{"compound": "SiH3 adsorbed on Si-terminated MnP-type RhSi(011) (axes b < a < c) precovered with 20.2 Rh per nm²", "system": "1.58 nm² cell", "method": "rev-vdW-DF2", "remark": "this method missed its lab check on clean surfaces", "E_form using SiH4 gas and H2 gas as references [eV]": -2.59}
{"compound": "free-standing (111)-cut slab of CaF₂-type CeO2 (Fm-3m) containing 6 cation planes", "system": "uncovered surfaces, 1×2 periodic cell", "method": "LDA on r2SCAN+rVV10 geometries", "remark": "not checked against measurements", "surface formation energy (mean of both faces) [J/m²]": 1.0, "ΔE relative to bulk Fm-3m fluorite [meV per cation]": 270.2, "absolute vacuum-level difference between the two surfaces [eV]": 0.00}
{"compound": "Ru thermal ALD on Ru(10-15) with Ru(dmpd)2 as precursor and O3 as co-reactant", "system": "doses: 10 Pa for 2 s then 100 Pa for 10 s, with 5 s purges, dmpd: 2,4-dimethylpentadienyl", "method": "a mean-field microkinetic model on RPBE//rev-vdW-DF2 (worse than guessing on published processes)", "remark": "this model missed its lab check; every site acts as a step edge in the model; the precursor already loosens a ligand as it lands; the model has no sink for the precursor's carbon, so any that stays limits growth; no sign that the precursor is stable; saturation is unsure, as dense layers rebuild the surface", "atomic layer deposition window, upper temperature (scanned 50–400 °C) [°C]": 225}
{"compound": "Ir", "space_group": "Fm-3m", "system": "Ti-H pair (Ti on Ir's site and interstitial H), 108-site supercell, 1.85 Å apart, sharing 3 host neighbours, H beside 3 Ir", "method": "DFT (r2SCAN)", "d_min(H-Ir) [Å]": 1.74}
{"compound": "H/Ge(110) at a coverage of one H on every top-layer Ge atom", "system": "etch step (*Ge)(*GeH)2Ge• + CH2F2(g) → (*Ge)(*GeH)2GeF + CH2F(g) (the dangling bond taking F from CH2F2), supercell cross-section 1.36 nm²", "method": "r2SCAN+rVV10", "change in surface-normal dipole per cell at the TS vs. the pre-reaction surface (outward positive) [e Å]": 0.13, "Hirshfeld (stockholder) charge of the reacting germanium atom in the activated complex [e]": 0.10, "Hirshfeld (stockholder) charge of the reacting carbon atom in the activated complex [e]": 0.10, "Hirshfeld (stockholder) charge of the reacting fluorine atom in the activated complex [e]": -0.19, "Δμ per cell along the outward normal (final minus initial surface, any gaseous product removed) [e Å]": -0.14}
{"compound": "F diffusion along the coincidence interface of Ir(111) with Ti-terminated TiN(111)", "system": "matched at 16:13 surface cells, rotated by 13.9°, TiN strained by 0.8% and 0.8%", "method": "RPBE", "remark": "the same calculation in r2SCAN missed its lab check; an idealized interface; metastable, as the host can rebuild around the defect", "activation energy difference relative to bulk diffusion, along the easiest direction [eV]": -0.79, "Qgb,min − Q_bulk + E_seg [eV]": -3.48}
{"compound": "gas-phase ligand exchange Ru(CH2CHCH2)2(cod) + Si2H6 → RuH(CH2CHCH2)(cod) + CH2CHCH2SiH2SiH3", "system": "cod: 1,5-cyclooctadiene", "method": "transition-state theory with Eckart tunneling on ωB97M-V//ωB97X-D3(BJ)", "remark": "not checked against measurements", "base-10 logarithm of the limiting high-pressure rate constant k∞ in cm³ molecule⁻¹ s⁻¹ at 100 °C": -29.9, "base-10 logarithm of the limiting high-pressure rate constant k∞ in cm³ molecule⁻¹ s⁻¹ at 200 °C": -26.6, "base-10 logarithm of the limiting high-pressure rate constant k∞ in cm³ molecule⁻¹ s⁻¹ at 300 °C": -24.5, "base-10 logarithm of the limiting high-pressure rate constant k∞ in cm³ molecule⁻¹ s⁻¹ at 400 °C": -23.0}
{"compound": "rhodium metal", "space_group": "Fm-3m, #225", "system": "shear plane (001), shear direction [110], remaining stresses zero", "method": "DFT (r2SCAN)", "normal strain εn across the shear plane at γ = 1.4% [%]": 0.0, "normal strain εn across the shear plane at γ = 3.5% [%]": 0.2, "normal strain εn across the shear plane at γ = 7% [%]": 0.8, "normal strain εn across the shear plane at γ = 10.5% [%]": 1.7}
{"compound": "ordered Ga0.25Al0.75P", "space_group": "P-43m, #215", "system": "Cr-for-Ga substitution, ordered compound, μi set to the pure elements", "method": "rev-vdW-DF2 with HSE06 band edges", "remark": "not checked against measurements", "midgap formation energy [eV]": 1.79, "thermodynamically stable charge state at EF = E_VBM + Eg/2 [e]": 0.00}
{"compound": "hydroxylated anatase TiO2(001), with 4.7 terminal OH per nm²", "system": "C atom (in C6H15O3Ti; bonded to 2 H, O and C; one of 3 alike) of the adsorbed product of the step O-H* + Ti(OEt)4 → O-Ti(OEt)3* + EtOH, coverage 0.78 per nm²", "method": "r2SCAN ΔSCF on r2SCAN+rVV10 geometries", "remark": "not checked against measurements; the real surface's full reconstruction is left out; the product may have lower forms", "core-level C 1s binding-energy shift (relative to C bonded to 2 H, O and C in gaseous Ti(OEt)4) [eV]": -0.01, "initial-state part of the C 1s shift (relative to C bonded to 2 H, O and C in gaseous Ti(OEt)4) [eV]": 0.95, "final-state (screening) part of the C 1s shift (relative to C bonded to 2 H, O and C in gaseous Ti(OEt)4) [eV]": -0.96}
{"compound": "amorphous mixed oxide of indium, gallium and zinc in the atomic proportions 1:2:1", "system": "O atom (bonded to 1 In, 1 Ga and 1 Zn at 1.82 to 2.07 Å), quenched sample no. 5, free of defects", "method": "DFT (r2SCAN)", "remark": "such values missed their lab check; a learned potential made the glass", "C_Q (e²qQ/h) of ¹⁷O [MHz]": 5.82, "electric field gradient asymmetry parameter": 0.36}
{"compound": "gallium zinc oxide (amorphous, 1 Ga per 1 Zn)", "system": "O atom (bonded to 2 Ga and 1 Zn at 1.84 to 1.98 Å), quenched sample no. 3, free of defects", "method": "HSE06 on r2SCAN geometries", "remark": "such values missed their lab check; a learned potential made the glass", "C_Q (e²qQ/h) of ¹⁷O [MHz]": 4.57}
{"compound": "the reaction CH3CCCHCCHCH* → CHCHCCHC* + CH3C* on Co/Si-terminated CoSi2(110)", "method": "rev-vdW-DF2", "breaking C–C bond length in the transition state [Å]": 2.11, "ν‡ (magnitude of the imaginary frequency, fixed slab) [1/cm]": 324, "Bader charge on the adsorbate in the transition state (net) [e]": -3.31, "zero-point energy correction to the forward activation energy [eV]": -0.03}
{"compound": "indium zinc oxide (amorphous, 2 In per 1 Zn)", "system": "O atom (neighbours In at 2.10 Å (which has 5 O), In at 2.12 Å (4 O), Zn at 2.18 Å (4 O), In at 2.27 Å (5 O); 2.89 Å from the defect) at an O vacancy (charge 0; the missing O was bonded to 3 In and 1 Zn; nearest metals In at 1.2 Å, In at 2.2 Å, In at 2.4 Å, Zn at 2.6 Å and In at 3.6 Å), broadened by 1 eV, energy scale aligned to the experimental peak of ZnO", "method": "r2SCAN with a full core hole", "remark": "such values missed their lab check; a learned potential made the glass; it may ionize in a larger cell", "rising-edge energy at 0.25 Mb in the O K-edge absorption spectrum [eV]": 531.36, "E_centroid (O K-edge XAS, 528–548 eV) [eV]": 537.95, "position of the 1st of 3 absorption peaks at the O K edge [eV]": 533.2, "O K-edge NEXAFS peak energy (2nd peak out of 3) [eV]": 538.2, "E_peak (O K-edge absorption, peak 3 of 3) [eV]": 546.2}
{"compound": "α-cristobalite SiO2(101) slab bearing 4.9 single silanols (≡Si-OH) per square nanometer of surface", "system": "band of the antisymmetric W-F stretch of F bonded to W (the lower in wavenumber of 2 such; one mode per cell) at the reacting site after the step O-SiMe3* + WF6 → O-WF5* + SiMe3F (earlier: SiMe3(NMe2) binds at O-H and loses NMe2 as HNMe2), supercell cross-section 1.6 nm²", "method": "rev-vdW-DF2", "remark": "the product may have lower forms", "mean bond distance of the stretching bonds [Å]": 1.889}
{"compound": "post-reaction complex of the ligand exchange Co(CH2CHCH2)(CO)3 + SiH(CH3)3 → CoH(CO)3 + Si(CH2CHCH2)(CH3)3 in the gas phase", "system": "spin singlet", "method": "ωB97X-D3(BJ)", "entropy change from the isolated reactants at 298 K and 1 bar [J/(mol K)]": -178.8, "total Hirshfeld charge of the reactant 1 fragment [e]": -0.07}
{"compound": "stepped V(110) surface with a single Au adatom at a close-packed step", "method": "transition-state theory on r2SCAN+rVV10 with PBEsol's prefactor", "remark": "this method missed its lab check on barriers", "Γ_hop per path for step descent at 25 °C [s⁻¹]": 0.0065, "Γ_hop per path for step descent at 100 °C [s⁻¹]": 4.9, "Γ_hop per path for step descent at 250 °C [s⁻¹]": 9200, "Γ_hop per path for step descent at 400 °C [s⁻¹]": 600000}
{"compound": "theta-aluminum oxide", "system": "pair made of the H interstitial and a missing Al atom, charge 0, spin 1, on the Al site with 4 O at a mean 1.77 Å, about C1 symmetry, nucleus: O with 4 Al at 1.80 to 2.03 Å, 2.64 Å from the atom with the most spin", "method": "hybrid DFT (HSE06)", "¹⁷O A_iso [MHz]": -3.35, "axial component of the ¹⁷O hyperfine tensor, (A∥ − A_iso)/2 [MHz]": -2.77, "¹⁷O nuclear quadrupole coupling e²Qq/h [MHz]": -0.97, "asymmetry parameter η": 0.68, "atomic spin population (Voronoi partitioning) [electrons]": 0.029, "local s-channel spin population (PAW-sphere projection) [electrons]": 0.001}
{"compound": "the reaction Si2H6* → SiH3SiH2* + H* on Si-terminated Mo3Si(110) precovered with 5.9 I per nm²", "system": "1.35 nm² cell", "method": "harmonic transition-state theory on r2SCAN+rVV10//rev-vdW-DF2", "remark": "the same calculation in rev-vdW-DF2 missed its lab check on clean surfaces' barriers; it may split as it lands; getting through the layer probably has a higher barrier", "log10 of the forward rate constant in s⁻¹ at 200 °C": 7.2, "log10 of the forward rate constant in s⁻¹ at 300 °C": 7.8, "log10 of the forward rate constant in s⁻¹ at 400 °C": 8.2}
{"compound": "regular Zn atom (as a self-trapping site) near the interface of amorphous HfO2 on amorphous InGaZn4O7", "system": "4.4 Å into the amorphous InGaZn4O7 from interface 2, at a site bonded to 4 O, Fermi level at the VBM of amorphous InGaZn4O7", "method": "HISS", "remark": "one site in one model; not checked against measurements", "E_form in charge state q = 0, referenced to the as-built neutral configuration [eV]": 0.01}
{"compound": "tetragonal stannous oxide", "system": "pair made of a missing O atom and a Na-for-Sn substitution, charge state +1", "method": "DFT (r2SCAN)", "remark": "such values missed their lab check", "initial-state shift in O 1s core-electron binding energy (ΔCEBE) from its perfect-crystal value, for a single atom 4.9 Å from the defect center [eV]": 0.42, "initial-state shift in O 1s core-electron binding energy (ΔCEBE) from its perfect-crystal value, for a single atom 6.0 Å from the defect center [eV]": 0.29}
{"compound": "amorphous mixed oxide of indium, gallium and zinc in the atomic proportions 3:1:2", "system": "O atom (bonded to 2 In and 1 Ga; to 3 In and 1 Ga without the defect; 1.62 Å from the defect) at interstitial H (charge +1; as a hydroxyl; nearest metals In at 2.5 Å, Ga at 2.5 Å, In at 2.6 Å, In at 2.7 Å and Zn at 2.8 Å)", "method": "LAK on r2SCAN geometries", "remark": "such values missed their lab check; a learned potential made the glass", "C_Q (e²qQ/h) of ¹⁷O [MHz]": 2.49}
{"compound": "a-ZnSnO3", "system": "reaction Zn-O + H2O → Zn-OH + H-O of one molecule with one Zn-O bond, after reaction, typical Zn–O bond of 2.06 Å (attacked Zn: 4 O, leaving O: 3 Zn, 1 Sn at 86°, 109°, 118° to the bond)", "method": "r2SCAN+rVV10", "remark": "a learned potential made the glass; other bonds change too", "Zn–O distance for the scissile bond (attacked to departing atom) [Å]": 3.11, "internuclear distance r between the attacked zinc and the oxygen of the attacking molecule [Å]": 2.12, "separation between the incoming molecule's O and the transferred H [Å]": 1.47, "O(leaving)–H(transferred) distance [Å]": 1.01}
{"compound": "Li on W's site in amorphous W64B20N16", "system": "mean over sites", "method": "RPBE on r2SCAN geometries", "remark": "not checked against measurements; a learned potential made the glass; only 2 sites gave a value; sites were chosen for an easy hop of the host's atom", "Eb(solute–V_W), neighbouring pair, positive for attraction [eV]": 0.39, "migration barrier into a neighboring W vacancy [eV]": 0.23, "ΔEa vs W self-diffusion, vacancy hop (barrier difference − binding) [eV]": -0.87}
{"compound": "BPSG dielectric containing three boron and two phosphorus atoms per 14 silicon atoms (represented by Si28B6P4O75)", "system": "reaction Si-O + CH3OH → Si-OCH3 + H-O of one molecule with one Si-O bond, for one representative 1.6 Å Si–O bond, attacked Si coordinated by 4 O, leaving O by 2 Si, Si–O–Si angle 138°", "method": "r2SCAN+rVV10", "remark": "not checked against measurements; the glass is a bond-switching model", "reactant complex energy with respect to the isolated molecule and the empty glass [eV]": 0.09}
{"compound": "pristine Nb(110)", "system": "ordered monolayer of the carboxylic acid C19H38O2 (R-COOH → RCOO* + ½ H2, R = octadecyl), coverage 5.21 molecules nm⁻², 2 per surface cell", "method": "optB88-vdW on rev-vdW-DF2 geometries", "remark": "not checked against measurements; a carboxylate has bent over, and binds through its carbon too", "ΔE_rxn per molecule (vs uncoated surface + gas, negative if favourable) [eV]": -5.06}
{"compound": "AbC/AbC-stacked ZrSSe over ZrS2 (Se, Zr and S planes from the bottom up)", "system": "bottom-up stacking notation, uppercase anions, strained into a commensurate 1×1 cell", "method": "optB86b-vdW", "remark": "not checked against measurements", "potential step ΔV (upper minus lower vacuum) [mV]": 12.9, "interlayer shear mode frequency in the rigid-layer approximation [1/cm]": 20.7, "ω_LBM (rigid layers) [1/cm]": 38.9}
{"compound": "missing O atom near the interface of noncrystalline SiO2 with the β-Ga2O3(-201) surface", "system": "1.7 Å into the β-Ga2O3 from interface 1, total charge 0, reaction: the O vacancy + H2 → 2 H on its cations", "method": "DFT (r2SCAN)", "remark": "one path at one site in one model; not checked against measurements", "reverse reaction barrier [eV]": 1.95}
{"compound": "rearranged fluorinated m-HfO2(-111) with surface F, after HF adsorption to a coverage of 6.1 nm⁻²", "system": "1.31 nm^2 surface supercell", "method": "r2SCAN+rVV10", "remark": "a rebuilt layer, which a real surface needn't reach", "⟨q_Bader⟩ before modification, lifted surface O bonded to 3 added H [e]": -1.30, "average Bader charge after modification on lifted surface O bonded to 3 added H [e]": -1.25}
{"compound": "indium gallium oxide (amorphous, 1 In per 2 Ga)", "system": "Ga atom (bonded to 5 O; 3.92 Å from the defect) (the lower in coupling of 2 such) at an O vacancy holding one H (charge +1; as H on metal; the missing O was bonded to 3 In and 1 Ga; nearest metals Ga at 1.9 Å, In at 2.1 Å, In at 2.3 Å, In at 2.7 Å and In at 3.6 Å)", "method": "DFT (r2SCAN)", "remark": "such values missed their lab check; a learned potential made the glass; the sign means little, as η is near 1", "⁷¹Ga NMR quadrupolar coupling parameter C_Q [MHz]": -22.2, "electric field gradient asymmetry parameter": 0.99}
{"compound": "bare rutile SnO2(110)", "system": "ordered monolayer of the phosphonic acid C4H11O3P (R-PO(OH)2 → RPO3H* + H*, R = butyl, H* on a surface anion)", "method": "rev-vdW-DF2", "remark": "this kind of calculation missed its lab check; sensitive to the slab's thickness; at one density or more, not every molecule is bonded to the surface; at one density or more, protons moved, so the layer isn't quite the equation's product; at one density or more, a proton has passed between the heads, so the equation gives their average form", "surface coverage that minimizes the energy per molecule (out of 2.33, 3.11 and 4.66) [molecules/nm²]": 2.33}
{"compound": "Pd at the Σ13 (431) symmetric tilt grain boundary about [-111] in bcc Mo", "system": "areal solute density 1/1.01 nm⁻²", "method": "DFT (r2SCAN)", "remark": "this method missed its lab check", "segregation energy at the preferred site with respect to the substitutional position in bulk Mo (negative = exothermic) [eV]": -0.86}